DFT results

crystal, system, theory, remark, result
"octafluorocyclobutane adsorbed on GaN(0001), with OH on three in four of the top Ga atoms and H2O on the rest", "coverage 0.95 per nm², intact", r2SCAN+rVV10, "the slab has an unscreened polarization field; the surface is metastable, as it has a lower form", net Bader charge on the adsorbate -0.03 e; vacuum level shift on adsorption 0.00 eV
CH3CH(CH)N on Co/Si-terminated CoSi2(110), -, rev-vdW-DF2, -, net Bader charge on the adsorbate -2.56 e; work function change on adsorption (one adsorbate per 1.21 nm²) -0.45 eV; highest harmonic wavenumber of the adsorbate 3024 cm-1
adsorbed CH3OH on Ru(0001) bearing 2.9 preadsorbed trimethylenemethane (tmm) units per nm², "1.02 nm² cell, tmm: trimethylenemethane", rev-vdW-DF2, -, net Bader charge on the adsorbate -0.01 e; work function change on adsorption -0.40 eV; highest harmonic wavenumber of the adsorbate 3676 cm-1
Rh(acac)3 on the B-covered Rh(211) surface (B coverage 11.2 nm⁻²), "1.78 nm² cell, acac: acetylacetonate", rev-vdW-DF2, the surface itself rearranges, net Bader charge on the adsorbate -0.75 e; work function change on adsorption -1.46 eV; highest harmonic wavenumber of the adsorbate 3115 cm-1